Calculated properties

When K4Np3TiS8 in R-3m is calculated with r2SCAN+rVV10, the absolute value of the spin moment μS at the Np site (SOC included) is 3.41 Bohr magnetons, the absolute value of the spin moment μS at the Ti site (SOC included) is 1.09 Bohr magnetons and the total spin mag. moment incl. SO coupling is 12.62 μB per formula unit.
When CsTlSnBr6 in No. 149 is calculated with r2SCAN with spin–orbit coupling, the energy separation of the spin-split valence bands is 76 meV and the energy separation of the spin-split conduction bands is 0.00 meV.